Simulation summary

With r2SCAN meta-GGA, we obtain for Cd substituting for Zn in HfZnAl2 (space group P4/mmm) (1 in 8) a length of lattice vector a of 4.067 Å, a unit-cell edge length c of 4.002 Å, an average nearest-neighbor distance at the 12-coordinate dopant site of 2.902 Å and a ΔV/V (per-atom volumes) of 1.288 %.
With r2SCAN meta-GGA, we obtain for Ag7In6 intermetallic (space group No. 166) a length of lattice vector a of 5.714 Å, a unit-cell edge length c of 28.52 Å, a D_calc of 8.923 g/cm³, a mean nearest-neighbour distance of 2.898 Å and a shortest nearest-neighbor distance of 2.829 Å.